intermetallic PtPb4 (P4/nbm, #125) | r2SCAN | net magnetic moment μ 0.00 μB/atom
intermetallic Ca6LuPt3 (P6_3mc, #186) | PBE | net magnetic moment μ 0.00 μB/atom
vanadium rhenium boride VReB2 (P2_1/c, #14) | PBE | net magnetic moment μ 0.00 μB/atom
KLi(N3)2 (C2/m) | r2SCAN | net magnetic moment μ 0.00 μB/atom
thorium thallium nitride Th3TlN (Pm-3m, #221) | r2SCAN | net magnetic moment μ 0.00 μB/atom
YGeTe (P4/nmm, #129) | r2SCAN+rVV10 | net magnetic moment μ 0.00 μB/atom
Cs2Au3Se2Cl (R-3m) | PBE | net magnetic moment μ 0.00 μB/atom
cesium magnesium mercury fluoride Cs2MgHgF6 (P-3m1, #164) | r2SCAN+rVV10 | net magnetic moment μ 0.00 μB/atom
cesium chloride (CsCl) (I4/mmm, #139) | PBE | net magnetic moment μ 0.00 μB/atom
Sr2TaO3N (Cmcm) | r2SCANh | net magnetic moment μ 0.00 μB/atom
lead palladium bromide Pb2PdBr6 (P2_1/c, #14) | r2SCAN+rVV10 | net magnetic moment μ 0.00 μB/atom
uranium nickel germanide UNi2Ge2 (I4/mmm, #139) | PBEsol | net magnetic moment μ 0.00 μB/atom
cubic molybdenum monocarbide | r2SCAN | net magnetic moment μ 0.00 μB/atom
uranium platinum arsenide UPtAs (P6_3/mmc, #194) | r2SCAN | net magnetic moment μ 1.00 μB/atom
Mg(N3)2 (Fd-3m) | r2SCAN | net magnetic moment μ 0.00 μB/atom
ScFe4Al8 (I4/mmm) | r2SCAN | net magnetic moment μ 0.51 μB/atom
intermetallic PaCo2Ga2 (I4/mmm, #139) | r2SCAN | net magnetic moment μ 0.00 μB/atom
Li3PO2F4 (Amm2, #38) | HSE06 | net magnetic moment μ 0.00 μB/atom
strontium calcium ruthenium oxide Sr2CaRuO6 (P2_1/c, #14) | r2SCAN (remark: the magnetic order is undecided) | net magnetic moment μ 0.20 μB/atom
cesium magnesium iodide (CsMgI3) (Pm-3m, #221) | r2SCAN+rVV10 | net magnetic moment μ 0.00 μB/atom
Ba3(BO3)P (P63/mmc) | r2SCAN+rVV10 | net magnetic moment μ 0.00 μB/atom
TiRuO4 (I41/a) | r2SCAN+U | net magnetic moment μ 0.00 μB/atom
intermetallic Ca2ThAl6 (P6/mmm, #191) | r2SCAN | net magnetic moment μ 0.00 μB/atom
Na2Ba3C6S4 (R-3m) | r2SCAN+rVV10 | net magnetic moment μ 0.00 μB/atom
aluminum antimonide (AlSb) | r2SCAN | net magnetic moment μ 0.00 μB/atom
cesium rubidium tin iodide CsRbSn2I6 (Fm-3m, #225) | r2SCAN+rVV10 | net magnetic moment μ 0.00 μB/atom
intermetallic CaCuBi (P6_3/mmc, #194) | PBE | net magnetic moment μ 0.00 μB/atom
potassium silver zirconium selenide KAgZrSe3 (Cmcm, #63) | PBE | net magnetic moment μ 0.00 μB/atom
intermetallic MnPt7 (Fm-3m, #225) | r2SCAN | net magnetic moment μ 0.00 μB/atom
yttrium chloride (YCl3) (Pnma, #62) | r2SCAN+rVV10 | net magnetic moment μ 0.00 μB/atom
MnHf3CN3 (Pm-3m, #221) | r2SCAN (remark: the magnetic order is undecided) | net magnetic moment μ 0.56 μB/atom
potassium copper vanadium oxide KCuVO4 (C2/c, #15) | r2SCAN | net magnetic moment μ 0.00 μB/atom